DFT results

crystal  case  functional  remark  result
amorphous In-Zn mixed oxide with a molar In-to-Zn ratio of 1:2  Zn atom (neighbours O at 1.94, 1.96 and 2.03 Å; H at 1.66 Å; nearest metal Zn at 2.95 Å; 1.66 Å from the defect) at an O vacancy holding one H (charge +1; as H on metal; the missing O was bonded to 4 Zn; nearest metals Zn at 1.8 Å, Zn at 1.8 Å, Zn at 2.0 Å, Zn at 2.4 Å and Zn at 3.1 Å)  r2SCAN ΔSCF  not checked against measurements; a learned potential made the glass; without the cell's charged background, about 0.2 eV higher per unit of positive charge  core-level Zn 2p binding-energy shift (relative to its element's mean in the defect-free film) 0.30 eV
amorphous Ga-Zn mixed oxide with a molar Ga-to-Zn ratio of 1:1  Zn atom (neighbours O at 1.88, 1.93 and 1.99 Å; H at 1.65 Å; nearest metal Ga at 2.88 Å; 1.65 Å from the defect) at an O vacancy holding one H (charge +1; as H on metal; the missing O was bonded to 1 Ga and 2 Zn; nearest metals Zn at 2.0 Å, Ga at 2.1 Å, Zn at 2.3 Å, Ga at 2.9 Å and Ga at 3.2 Å)  r2SCAN ΔSCF  not checked against measurements; a learned potential made the glass; without the cell's charged background, about 0.2 eV higher per unit of positive charge  core-level Zn 2p binding-energy shift (relative to its element's mean in the defect-free film) 0.20 eV
a-Al2O3 on a-InGaZn4O7  Zn atom (bonded to 4 O at 1.92 to 2.02 Å; 4.3 Å from the defect's centre; 5.1 Å into the amorphous InGaZn4O7 from the interface) at N on O's site with added H (charge +3; spin moment 1 μB; 5.8 Å into the amorphous InGaZn4O7 from the interface) in a stack  PBEsol ΔSCF on HSE06 geometries  atoms' shifts narrowly missed their lab check; one small model of the interface; the mean of any spin-split line; includes a wider rearrangement of the stack; atoms move off their sites  core-level Zn 2p binding-energy shift (relative to the same atom without the defect) 0.78 eV
amorphous Ga-Zn mixed oxide with a molar Ga-to-Zn ratio of 1:5  Zn atom (neighbours O at 1.91, 1.93, 2.01 and 2.01 Å; nearest metal Zn at 2.77 Å; 2.27 Å from the defect) at interstitial H (charge +1; as a hydroxyl; nearest metals Zn at 2.3 Å, Zn at 2.5 Å, Zn at 2.5 Å, Zn at 2.6 Å and Zn at 2.7 Å)  HSE06 ΔSCF on r2SCAN geometries  not checked against measurements; a learned potential made the glass; without the cell's charged background, about 0.2 eV higher per unit of positive charge  core-level Zn 2p binding-energy shift (relative to its element's mean in the defect-free film) -0.16 eV
amorphous In-Zn mixed oxide with a molar In-to-Zn ratio of 1:5  Zn atom (with a share of the trapped electrons; neighbours O at 1.96, 2.03 and 2.24 Å; nearest metal Zn at 2.52 Å; 1.94 Å from the defect) at an O vacancy holding one H (charge -1; as H on metal; the missing O was bonded to 1 In and 3 Zn; nearest metals Zn at 1.7 Å, Zn at 1.9 Å, In at 2.1 Å, Zn at 2.6 Å and Zn at 2.9 Å)  HSE06 ΔSCF on r2SCAN geometries  not checked against measurements; a learned potential made the glass; it may ionize in a larger cell; metals trap two of the electrons, and in HSE06 such forms are almost never as stable as charge +1; without the cell's charged background, about 0.2 eV higher per unit of positive charge  core-level Zn 2p binding-energy shift (relative to its element's mean in the defect-free film) -0.54 eV
amorphous In-Zn mixed oxide with a molar In-to-Zn ratio of 1:3  Zn atom (neighbours O at 1.96, 1.99 and 2.04 Å; H at 1.67 Å; nearest metal Zn at 2.83 Å; 1.67 Å from the defect) at an O vacancy holding two H (charge 0; as two H on metals; the missing O was bonded to 4 Zn; nearest metals Zn at 1.7 Å, Zn at 2.0 Å, Zn at 2.5 Å, Zn at 3.1 Å and Zn at 3.4 Å)  HSE06 ΔSCF on r2SCAN geometries  not checked against measurements; a learned potential made the glass; includes a lasting rearrangement of the glass  core-level Zn 2p binding-energy shift (relative to its element's mean in the defect-free film) 0.49 eV
non-crystalline In–Ga–Zn oxide with [In]:[Ga]:[Zn] = 1:4:1  nearest metal to an H on metal at interstitial H (charge -1)  LAK ΔSCF on r2SCAN geometries  not checked against measurements; a learned potential made the glass; without the cell's charged background, about 0.2 eV higher per unit of positive charge; some sites include a lasting rearrangement of the glass; most sites probably have a lower form  core-level Zn 2p binding-energy shift (relative to its element's mean in the defect-free film, lowest of 5 sites where that is Zn) -0.33 eV; core-level Zn 2p binding-energy shift (relative to its element's mean in the defect-free film, highest of 5 sites where that is Zn) 0.57 eV
non-crystalline In–Ga–Zn oxide with [In]:[Ga]:[Zn] = 1:3:6  Zn atom (neighbours O at 1.93, 2.01 and 2.04 Å; H at 1.64 Å; nearest metal Zn at 2.92 Å; 1.64 Å from the defect) at an O vacancy holding two H (charge +2; as one H on metal and a hydroxyl; the missing O was bonded to 4 Zn; nearest metals Zn at 1.8 Å, Zn at 2.1 Å, Zn at 2.7 Å, Zn at 2.9 Å and Ga at 3.5 Å)  HSE06 ΔSCF on r2SCAN geometries  not checked against measurements; a learned potential made the glass; without the cell's charged background, about 0.2 eV higher per unit of positive charge  core-level Zn 2p binding-energy shift (relative to its element's mean in the defect-free film) 0.31 eV
amorphous In-Ga-Zn oxide (In:Ga:Zn = 4:1:1)  Zn atom (with a share of the trapped electrons; neighbours O at 1.98, 2.04 and 2.05 Å; nearest metal Ga at 2.44 Å; 3.76 Å from the defect) at interstitial H (charge -1; as a hydroxyl; nearest metals Zn at 2.4 Å, In at 2.7 Å, In at 3.1 Å, Ga at 3.1 Å and Ga at 3.2 Å)  LAK ΔSCF on r2SCAN geometries  not checked against measurements; a learned potential made the glass; it may ionize in a larger cell; metals trap two of the electrons, and in HSE06 such forms are almost never as stable as charge +1; includes a lasting rearrangement of the glass; without the cell's charged background, about 0.2 eV higher per unit of positive charge  core-level Zn 2p binding-energy shift (relative to its element's mean in the defect-free film) -0.51 eV
non-crystalline In–Ga–Zn oxide with [In]:[Ga]:[Zn] = 2:1:3  Zn atom (with a share of the trapped electrons; neighbours O at 1.93, 2.00 and 2.01 Å; nearest metal In at 2.52 Å; 1.86 Å from the defect) at an O vacancy (charge 0; the missing O was bonded to 3 In and 1 Zn; nearest metals In at 1.7 Å, Zn at 1.9 Å, In at 2.5 Å, In at 2.6 Å and In at 3.2 Å)  r2SCAN ΔSCF  not checked against measurements; a learned potential made the glass; includes a lasting rearrangement of the glass  core-level Zn 2p binding-energy shift (relative to its element's mean in the defect-free film) 0.02 eV